Calculated properties

Task: estimate the LDA result for the (10-10) surface of Ca4Mg3 in R-3 (8.6 Å film).
Answer: work function Φ 2.05 eV